With r2SCAN+rVV10//rev-vdW-DF2, we obtain for BH3 adsorbed on W(110) (remark: the same calculation in rev-vdW-DF2 missed its lab check) an adsorption energy ΔE<sub>ads</sub> (exothermic negative) of -3.47 eV.
With optB88-vdW//rev-vdW-DF2, we obtain for Ir(EtCp)(chd) adsorbed on Ir(111) precovered with 1.2 (EtCp) per nm² (1.61 nm² cell, chd: 1,3-cyclohexadiene) (remark: the same calculation in rev-vdW-DF2 missed its lab check on clean surfaces) an adsorption energy ΔE<sub>ads</sub> (exothermic negative) of -1.20 eV and a coverage-induced change in adsorption energy from the clean surface (positive if weaker) of 0.19 eV.
With RPBE//rev-vdW-DF2, we obtain for Zn(C<sub>2</sub>H<sub>5</sub>)<sub>2</sub> adsorbed on Zn-precovered Mo(110) with 14.3 Zn atoms per nm² (1.12 nm² cell) (remark: the same calculation in rev-vdW-DF2 missed its lab check on clean surfaces) an adsorption energy ΔE<sub>ads</sub> (exothermic negative) of 0.39 eV.
With rev-vdW-DF2, we obtain for SiCl4 adsorbed on bare IrO2(110) (coverage 0.83 per nm², intact) (remark: the same calculation in r2SCAN+rVV10 missed its lab check; the thin slab distorts; at best metastable, as a reacted form is lower in r2SCAN+rVV10) an adsorbate binding energy E<sub>b</sub> (more negative = stronger binding) of -1.48 eV.
With rev-vdW-DF2, we obtain for CO-precovered Ru(0001) (9.8 CO per nm²) with adsorbed H<sub>2</sub>O (1.02 nm² cell) (remark: this method missed its lab check on clean surfaces) an adsorption energy ΔE<sub>ads</sub> (exothermic negative) of -1.08 eV and a coverage-induced change in adsorption energy from the clean surface (positive if weaker) of -0.47 eV.
Calculations on AlMe3 adsorbed on a free monolayer of MoS2, with one top S in 16 missing (coverage 0.72 per nm², intact) with r2SCAN+rVV10 (remark: not checked against measurements; counts from the monomer, though the vapour can be largely dimers) yield an adsorbate binding energy E<sub>b</sub> (more negative = stronger binding) of -0.65 eV.
Calculations on atomic H adsorbed on hydroxylated monoclinic ZrO2(-111), with 2.3 terminal OH, 2.3 bridging OH and 2.3 H2O per nm² (coverage 0.75 per nm²) with r2SCAN+rVV10 (remark: not checked against measurements) yield an adsorbate binding energy E<sub>b</sub> (more negative = stronger binding) of -0.88 eV and an adsorption energy per half H<sub>2</sub> molecule consumed, free H<sub>2</sub> as reference of 1.45 eV.
With HSE06-D3//r2SCAN+rVV10, we obtain for WCl<sub>6</sub> on amorphous HfO<sub>2</sub> with 6.7 OH/nm² (coverage 0.84 per nm², intact) (remark: not checked against measurements; one small patch, and a learned potential made the glass; at best metastable, as a reacted form is lower in r2SCAN+rVV10; a bond of the surface opens) an adsorbate binding energy E<sub>b</sub> (more negative = stronger binding) of -1.77 eV.
With ωB97M-V//r2SCAN+rVV10, we obtain for N,N'-dimethyl-2,4-pentanediimine (enamine) adsorbed on hydroxylated α-Al2O3(0001), with 15.3 bridging OH per nm² (coverage 0.73 per nm², intact) (remark: not checked against measurements) an adsorbate binding energy E<sub>b</sub> (more negative = stronger binding) of -1.11 eV.
With rev-vdW-DF2, we obtain for 4-methylamino-3-penten-2-one adsorbed on bare Cu(111) (coverage 1.14 per nm², intact) (remark: the same calculation in r2SCAN+rVV10 missed its lab check) an adsorbate binding energy E<sub>b</sub> (more negative = stronger binding) of -0.88 eV.
With vdW-DF2, we obtain for hexafluoroacetylacetone (enol) adsorbed on bare β-Mo2N(001) (coverage 0.69 per nm², intact) (remark: the same calculation in r2SCAN+rVV10 missed its lab check; the surface is metastable, as it has a lower form) an adsorbate binding energy E<sub>b</sub> (more negative = stronger binding) of -2.71 eV.
Calculations on EtSH adsorbed on bare Si(100), with buckled dimers (p(2×2)) (coverage 0.85 per nm², intact) with RPA@PBEsol//r2SCAN+rVV10 (remark: the same calculation in CCSD(T)-corrected RPA+rSE missed its lab check; at best metastable, as a reacted form is lower in r2SCAN+rVV10) yield an adsorbate binding energy E<sub>b</sub> (more negative = stronger binding) of -1.14 eV.
Calculations on SiMe3(NH2) adsorbed on α-cristobalite SiO2(101) with 4.9 single silanols per nm² (coverage 0.61 per nm², intact) with RPBE-D3//r2SCAN+rVV10 (remark: the same calculation in r2SCAN+rVV10 missed its lab check) yield an adsorbate binding energy E<sub>b</sub> (more negative = stronger binding) of -0.86 eV.
With r2SCAN+rVV10, we obtain for atomic Cl adsorbed on bare Al(111) (coverage 0.91 per nm²) (remark: this method missed its lab check) an adsorbate binding energy E<sub>b</sub> (more negative = stronger binding) of -3.62 eV and an adsorption energy per half Cl<sub>2</sub> molecule consumed, free Cl<sub>2</sub> as reference of -2.31 eV.
With rev-vdW-DF2, we obtain for CH<sub>3</sub>C(O)CHCCH<sub>2</sub> adsorbed on the Si-terminated NiSi<sub>2</sub>(111) surface (remark: this method missed its lab check) an adsorption energy ΔE<sub>ads</sub> (exothermic negative) of -2.82 eV and a formation energy referenced to gas-phase CH<sub>4</sub>, H<sub>2</sub>O and H<sub>2</sub> of 4.46 eV.
With rev-vdW-DF2//r2SCAN+rVV10, we obtain for HF on the fully Si–H terminated 4H-SiC(0001) surface (coverage 1.02 per nm², intact) (remark: not checked against measurements) an adsorbate binding energy E<sub>b</sub> (more negative = stronger binding) of -0.10 eV.